At the hybrid DFT (HSE06) level, Be substituting for Ga neighboring Al substituting for Ga (Be_Ga–Al_Ga) in beta-Ga2O3 (charge 0, spin 1/2, on the Ga site with 4 O at a mean 1.84 Å and the Ga site with 6 O at a mean 2.00 Å, about C1 symmetry, nucleus: O with 1 Be at 1.60 Å and 2 Ga at 1.83 to 1.94 Å, 2.7 Å from the atom with the most spin, the higher in isotropic coupling's size of 2 such) shows a net p spin on the atom (in its PAW sphere) of 0.019 electrons.
According to hybrid DFT (HSE06), In on Hf's site next to N on O's site in monoclinic HfO2 [P21/c] (charge -1, spin 1/2, on the O site with 3 Hf at a mean 2.08 Å, about C1 symmetry, nucleus: O with 3 Hf at 2.04 to 2.15 Å, 2.77 Å from the atom with the most spin) (remark: this charge is never the stable one) has a net p spin on the atom (in its PAW sphere) of 0.027 electrons.
At the hybrid DFT (HSE06) level, Ge substituting for Y neighboring Al substituting for Y (Ge_Y–Al_Y) in cubic Y2O3 (charge 0, spin 1/2, on the Y site with 6 O at a mean 2.28 Å and the Y site with 6 O at a mean 2.28 Å, about C1 symmetry, nucleus: O with 1 Ge at 1.89 Å and 3 Y at 2.37 to 2.47 Å, 1.89 Å from the atom with the most spin) (remark: this charge is never the stable one) shows a net p spin on the atom (in its PAW sphere) of 0.081 electrons.
According to hybrid DFT (HSE06), N on O's site next to N on O's site in hexagonal La2O3 [P-3m1] (charge -1, spin 1/2, on the O site with 6 La at a mean 2.73 Å and the O site with 4 La at a mean 2.39 Å, about Cs symmetry, nucleus: N with 4 La at 2.34 to 2.39 Å, part of the defect, 3.12 Å from the atom with the most spin) (remark: this charge is never the stable one) has a net p spin on the atom (in its PAW sphere) of 0.040 electrons.